DFT results

Task: estimate the r²SCAN+rVV10 result for BaAg2SiTeS3 (space group Cm).
Answer: occupied Te 5s band centre relative to the VBM -11.41 eV, Te 5p orbital occupancy per atom 4.8, occupied Te 5p band centre relative to the VBM -2.86 eV, S 3p orbital occupancy per atom 4.9 and occupied S 3p band centre relative to the VBM -3.67 eV

Task: estimate the r²SCAN+rVV10 result for KLi2AcSb2 (space group P-3m1).
Answer: occupied Sb 5s band centre relative to the VBM -8.17 eV, Sb 5p orbital occupancy per atom 4.3 and occupied Sb 5p band centre relative to the VBM -1.31 eV

Q: What does r²SCAN give for BaLuCuSe2S (space group Cmcm)?
A: The occupied Cu 3d band centre relative to the VBM is -1.87 eV, the Se 4p orbital occupancy per atom is 5.0, the occupied Se 4p band centre relative to the VBM is -2.63 eV, the S 3p orbital occupancy per atom is 5.0 and the occupied S 3p band centre relative to the VBM is -3.53 eV.

Q: What does r²SCAN+rVV10 give for AcH2I (space group P-3m1)?
A: The occupied I 5p band centre relative to the VBM is -1.30 eV.

Q: What does r²SCAN+rVV10 give for ordered K0.5Na1.5TlI3 (space group C2/m)?
A: The occupied I 5p band centre relative to the VBM is -1.54 eV.

Q: What does r²SCAN+U+rVV10 give for KYVBr6 (space group P-31c)?
A: The occupied Br 4p band centre relative to the VBM is -2.77 eV.

Q: What does r²SCAN+rVV10 give for Tl3Nd2DyTe6 (space group C2/m)?
A: The occupied Te 5s band centre relative to the VBM is -11.14 eV, the Te 5p orbital occupancy per atom is 4.5 and the occupied Te 5p band centre relative to the VBM is -2.61 eV.

Task: estimate the r²SCAN+rVV10 result for CsMnScS3 (space group Cmcm).
Answer: occupied S 3p band centre relative to the VBM -2.51 eV

Task: estimate the r²SCAN+rVV10 result for Rb3LaSc2Te6 (space group C2/m).
Answer: occupied Sc 3d band centre relative to the VBM -1.78 eV, Te 5s orbital occupancy per atom 1.8, occupied Te 5s band centre relative to the VBM -10.07 eV, Te 5p orbital occupancy per atom 4.9 and occupied Te 5p band centre relative to the VBM -1.70 eV

Q: What does r²SCAN+rVV10 give for Sb3SCl7 (space group Cm)?
A: The occupied Cl 3p band centre relative to the VBM is -2.32 eV.

Q: What does r²SCAN+rVV10 give for LaAg2Br5 (space group C2/c)?
A: The occupied Br 4p band centre relative to the VBM is -2.41 eV.

Task: estimate the r²SCAN+rVV10 result for K2HfBr5Cl (space group I4mm).
Answer: occupied Cl 3p band centre relative to the VBM -2.19 eV